Computed values

r2SCAN predicts that orthorhombic BaO$_2$Rb$_2$ (Pbcn, No. 60) (temperature: 300) has a lattice thermal conductivity along c at 300 K by the Boltzmann equation in r2SCAN of 0.98 W/(m K).
r2SCAN gives monoclinic Ni$_3$ScZn$_9$ (C2/m, No. 12) a volume of 13.7 Å³/atom.
HSE06+D3 gives tetragonal Ga$_2$SnTe (I$\bar{4}$2d, No. 122) a net moment of 0.00 μB/atom.
r2SCAN gives Sc2Si3 (Fdd2) a density of 3.51 g/cm³, an energy above competing phases of 89 meV/atom, a cohesive energy of 5.01 eV/atom and a states at Fermi level of 0.33 per eV per atom.
Experimentally, CaWO4 (I41/a) has a thermal conductivity of 4.6 W/(m K) (single crystal). HSE06 gives scheelite-type calcium wolframate (temperature: 300) a lattice thermal conductivity in its best direction at 300 K by the Boltzmann equation in HSE06 of 2.42 W/(m K), a mean lattice thermal conductivity with one isotope of each element at 300 K by the Boltzmann equation in HSE06 of 2.39 W/(m K), a share of the heat-carrying phonons' scattering that is by four-phonon collisions at 300 K by the Boltzmann equation in HSE06 of 5.7 %, a free path beyond which half of the heat is carried at 300 K by the Boltzmann equation in HSE06 of 7.5 nm, a lattice thermal conductivity along a at 300 K by the Boltzmann equation in HSE06 of 2.42 W/(m K) and a lattice thermal conductivity along b at 300 K by the Boltzmann equation in HSE06 of 2.42 W/(m K).
r2SCAN predicts that the (2 0 1) face of orthorhombic PtSc$_3$Si$_3$ (Pnma, No. 62) has a work function of 3.65 eV.
r2SCAN gives the (210) surface of antiperovskite Mn3CuN (Pm-3m) a surface energy of 1.81 J/m2.
HSE06 gives triclinic Al$_2$(C$_8$H$_{22}$N$_2$)(PO$_4$)$_2$F$_2$ (P$\bar{1}$, No. 2) a theoretical least direct gap of 7.30 eV.